Computed values

ordered VRhGa0.5Al0.5 [P-6m2, #187] by r²SCAN -> calculated band gap 0.0 eV
SnPtS2Se2 [Pm] by SG4 -> calculated band gap 0.6 eV
LiNbO3 [P4mm] by DD-RSH-CAM -> calculated band gap 4.7 eV [observed: LiNbO3 (R3c): band gap 4.0 eV (approximate value)]
copper oxide CuO [Cmce, #64] by HSE -> calculated band gap 0.0 eV
intermetallic Ca3ScAu4 [P4/mmm, #123], -4.5% equibiaxial strain in (001) by HSE -> calculated band gap 0.0 eV
Mg2SiO4 [P-3m1, #164] by SCAN -> calculated band gap 5.5 eV [observed: Mg2SiO4 (forsterite, Pnma): band gap 8.7 eV (300 K, normal-incidence specular reflectance)]
Co3Pt3Cu [Cm] by HSE -> calculated band gap 0.0 eV
ThSi2-type YSi2, +1% equibiaxial strain in (110) by r²SCAN -> calculated band gap 0.0 eV [observed: unstrained YSi2 (phase not stated): band gap 0 eV (metallic, no gap)]
lanthanum chromium silicide La2Cr3Si [P6_3/mmc, #194] by HSE -> calculated band gap 0.0 eV
W3Se2Te4 [P-6m2], -1% biaxial strain in the (0001) plane by rev-vdW-DF2 -> calculated band gap 0.6 eV
lanthanum nickel germanide LaNi2Ge [Cmcm, #63], +1.6% equibiaxial strain in (001) by HSEsol -> calculated band gap 0.0 eV
barium uranium nickel oxide Ba2UNiO6 [Fm-3m, #225] by LMBJ -> calculated band gap 1.3 eV
intermetallic CrCu5 [Cm, #8] by HSE -> calculated band gap 0.0 eV
intermetallic ZrPd2Ga [P6_3/mmc, #194] by LDA -> calculated band gap 0.0 eV
ScGeSe3 [Cmc2_1, #36] by MS-B86bl -> calculated band gap 0.0 eV
Mg3Se2Te [P3m1, #156] by LDA -> calculated band gap 1.7 eV
B1 YSe by GW (G₀W₀@PBE) -> calculated band gap 0.0 eV [observed: band gap 0 eV (a metal, no gap)]
ordered Hf0.75Ti0.25Se2 [R-3m, #166], at a pressure of 3 GPa by vdW-DF2 -> calculated band gap 0.0 eV
CaN6 [Fddd] by HSE -> calculated band gap 4.8 eV
intermetallic WNi7 [Fm-3m, #225], +0.8% uniaxial strain parallel to [111] by HSE -> calculated band gap 0.0 eV
tantalum niobium vanadium nitride Ta2Nb2VN5 [P-6m2, #187] by GGA-PBEsol -> calculated band gap 0.0 eV
intermetallic SrEu4Mg [P4/mmm, #123] by HSE -> calculated band gap 0.0 eV
CV2 [P-3m1], +1.2% uniaxial strain along [0001] by PBEsol+DMFT -> calculated band gap 0.0 eV [observed: unstrained VC0.5 (alloy, orthorhombic, Pbcn): band gap 0 eV (a metal, no gap)]
CuBaSO [Pmmm, #47], -0.75% uniaxial strain parallel to [001] by HSE -> calculated band gap 0.0 eV